Calculated properties

r2SCAN+rVV10 gives C8H13F2N3O3S in P21 a calculated smallest direct gap of 3.19 eV. r2SCAN meta-GGA predicts that Ti6MnFe in I4/mmm has a n(Ti 3d) per atom summed over filled states of 3.0, a Ti 3d-band center vs. E_F (occupied states) of -1.47 eV, a n(Mn 3d) per atom summed over filled states of 6.1, a Mn 3d-band center vs. E_F (occupied states) of -1.49 eV, a n(Fe 3d) per atom summed over filled states of 7.0 and a Fe 3d-band center vs. E_F (occupied states) of -1.91 eV. r2SCAN meta-GGA predicts that NbMnB in P-62m has a reflectivity at 450 nm of 58 %, a reflectivity at 550 nm of 56 %, a reflectivity at 633 nm of 62 % and a reflectivity at 650 nm of 63 %. r2SCAN shifted to the HSE06 gap gives CaPbCr2O8 in P-3m1 a n_∞ of 2.04, a high-frequency dielectric constant of 4.14, an index of refraction at 589 nm of 2.12, an optical anisotropy Δn in the long-wavelength limit of 0.029, a birefringence (λ = 589 nm) of 0.060 and an Abbe number of 15. r2SCAN+rVV10 predicts that Cs3PbGe2Br9 in P-3m1 has a nearest-neighbour Ge–Br distance of 2.73 Å, a nearest-neighbour Pb–Br distance of 2.94 Å and a nearest-neighbour Cs–Br distance of 3.94 Å. r2SCAN+rVV10 shifted to the HSE06 gap gives LaGdO2I2 in P4mm a photon energy at which the direct absorption coefficient reaches 1 μm⁻¹ of 4.60 eV, a calculated absorption threshold measured from the band-gap energy of 0.09 eV, a photon energy at which the direct absorption coefficient reaches 10 μm⁻¹ of 5.01 eV, a direct optical absorption coefficient α at λ = 589 nm of 0.00 per μm and an ideal PCE at 0.5 μm absorber thickness (direct transitions only) of 0.0 %. r2SCAN meta-GGA predicts that ScNi2B2C in I4/mmm has an E_form of -0.54 eV/atom. r2SCAN meta-GGA predicts that CaNiPt2 in R-3m has a log-log slope of magnetic moment versus volume of 4.89 and a bulk modulus (K) of 149 GPa. r2SCAN meta-GGA predicts that Y4Mg3Cu in P4/mmm (remark: metallic, and in good metals electrons carry most of the heat) has a Pugh ratio (K/G) of 1.86, a speed of longitudinal sound waves of 4.59 km s⁻¹, a shear wave velocity of 2.57 km s⁻¹, an average sound velocity of 2.86 km s⁻¹, a θ_Debye of 288 K and a minimum lattice thermal conductivity of 0.62 W/m-K. r2SCAN meta-GGA gives La2Zn4Ga3Si in P-4m2 a La 5d partial density of states at the Fermi level per eV per La atom of 0.46, a La 4f partial density of states at the Fermi level per eV per La atom of 0.12, a Zn 3d partial density of states at the Fermi level per eV per Zn atom of 0.013, a Ga 4s partial density of states at the Fermi level per eV per Ga atom of 0.035, a Ga 4p partial density of states at the Fermi level per eV per Ga atom of 0.33 and a Si 3p partial density of states at the Fermi level per eV per Si atom of 0.25. r2SCAN meta-GGA predicts that W2Al in P-3m1 has an average interband dielectric loss factor ε″ over the 800–2500 nm band of 17. r2SCAN meta-GGA predicts that Zr2Rh5In in Pbam has a principal EFG component V_zz at the Zr site of -1.05 ×10²¹ V/m², a zirconium electric field gradient (EFG) asymmetry parameter of 0.10, an unsigned quadrupole coupling constant (QCC) of Zr of 4.49 MHz, a position of the highest-frequency peak in the zirconium NQR spectrum of 1.34 MHz, a principal EFG component V_zz at the In site of 3.05 ×10²¹ V/m² and an indium electric field gradient (EFG) asymmetry parameter of 0.47. r2SCAN+rVV10 gives Tl5AuCl8 in I-4 a mean Bader effective charge Q_B of Tl of 0.73 e, a mean Bader effective charge Q_B of Au of 0.84 e and a mean Bader effective charge Q_B of Cl of -0.56 e. r2SCAN+rVV10 shifted to the HSE06 gap gives K2LiScCl6 in P2_1/c a n_∞ of 1.72, a high-frequency dielectric constant of 2.95, an index of refraction at 589 nm of 1.75, an optical anisotropy Δn in the long-wavelength limit of 0.003, a birefringence (λ = 589 nm) of 0.003 and an Abbe number of 36. r2SCAN meta-GGA gives SrMg2Pt4Ge4 in I-42m an ω_p of 3.15 eV, a root-mean-square Fermi velocity of 4.75 ×10⁵ m/s, a ρ_0λ product of 25.1 ×10⁻¹⁶ Ω m², a smallest principal plasma frequency of 2.94 eV, a largest intraband plasma frequency of 3.53 eV and a figure of merit ρλ along the optimal transport axis of 21.0 ×10⁻¹⁶ Ω m². HSE06 hybrid DFT predicts that NaCa2Cl5 in Cmcm has a calculated E_g of 6.63 eV. r2SCAN meta-GGA predicts that ordered YPt2Ga1.5Al0.5 in P-4m2 has an average Bader volume per Y atom of 15.4 Å³, an average Bader volume per Pt atom of 25.6 Å³, an average Bader volume per Ga atom of 14.0 Å³ and an average Bader volume per Al atom of 7.0 Å³. r2SCAN+rVV10 shifted to the HSE06 gap gives Cs2Rb2ZnP2 in R-3m a n_∞ of 2.24, a high-frequency dielectric constant of 5.00, an index of refraction at 589 nm of 2.65, an optical anisotropy Δn in the long-wavelength limit of 0.374, a birefringence (λ = 589 nm) of 0.636 and a photon energy at which the direct absorption coefficient reaches 1 μm⁻¹ of 2.20 eV. r2SCAN meta-GGA gives InGa2Sn in Cmcm a DOS at E_F of 0.40 per eV per atom. r2SCAN meta-GGA gives CrNiRu3 in P21/m an unsigned quadrupole coupling constant (QCC) of Ni of 2.95 MHz and a position of the highest-frequency peak in the nickel NQR spectrum of 1.56 MHz. r2SCAN meta-GGA predicts that Sr2MgAg3 in Cm has a calculated E_g of 0.00 eV. r2SCAN meta-GGA predicts that MnNi5Pt6 in Cmmm has a DOS at E_F of 0.88 per eV per atom. r2SCAN meta-GGA predicts that La8CoGa2 in C2/m has a nearest-neighbour La–Co distance of 2.98 Å and a nearest-neighbour La–Ga distance of 3.18 Å. r2SCAN meta-GGA gives BaCu2Sn in R-3m an average Bader volume per Ba atom of 30.5 Å³, an average Bader volume per Cu atom of 18.9 Å³ and an average Bader volume per Sn atom of 31.1 Å³.